Simulation summary

Sc4AgZn2Al (C2) was studied in BEEF-vdW (remark: doubtful: it includes the strain energy of another functional's geometry), where its formation energy equals -0.35 eV per atom.
trigonal TaRe2S4Se2 (No. 156) was studied in vdW-DF3-opt2 (remark: doubtful: it includes the strain energy of another functional's geometry), where its formation energy equals -0.53 eV per atom.
C2H6N4O2 (P21/c) was studied in r2SCAN+rVV10, where its formation energy equals -0.37 eV per atom.
rhombohedral lithium rhenium oxide Li2ReO3 (No. 167) was studied in DFT-PBEsol (remark: not the ground state), where its formation energy equals -1.68 eV per atom.